{"formula": "TaN (tantalum mononitride)", "sg": "P-62m, hexagonal", "case": "La diffusion by exchange with a vacancy, substitutional on the Ta site, paired with V_Ta", "xc": "RPBE on r2SCAN geometries", "remark": "the same calculation in r2SCAN missed its lab check; may not be converged with the cell's size; a structure wasn't relaxed in its final electronic state", "activation energy of diffusion at a fixed vacancy concentration [eV]": 4.33}